{"compound": "MoReS6Ti", "space_group": "Cm", "system": "+2.4% uniaxial strain parallel to [100]", "method": "r²SCAN+D3(BJ)", "maximum first-shell bond length around molybdenum [angstrom]": 2.401, "mean transverse normal strain [%]": -0.616}
{"compound": "Mo3Nb2Ta", "space_group": "P2/m", "system": "under biaxial strain of -1% in the (001) plane", "method": "r2SCAN meta-GGA", "maximum first-shell bond length around molybdenum [angstrom]": 2.858, "out-of-plane strain normal to (001) [%]": 1.496}
{"compound": "MoRu3Ni2", "space_group": "Amm2", "system": "-2% uniaxial strain along [100]", "method": "r2SCAN meta-GGA", "maximum first-shell bond length around molybdenum [angstrom]": 2.764, "mean transverse normal strain [%]": 0.594}
{"compound": "MgMoO6Te", "space_group": "P21212", "system": "under biaxial strain of +1% in the (001) plane", "method": "r²SCAN+rVV10", "maximum first-shell bond length around molybdenum [angstrom]": 1.866, "out-of-plane strain normal to (001) [%]": -0.598}